Calculated properties

Formula	Symmetry	System	Method	Vacuum work function [eV]
LaNiGe2	Pnma	(001) surface, 5.2 Å film	r2SCAN meta-GGA	3.65